First-principles data

GGA-PBEsol gives Nb3In (space group No. 223) (-0.5% biaxial strain in the (110) plane) a lowest zone-center optical phonon frequency (negative if imaginary) of 52.25 cm-1.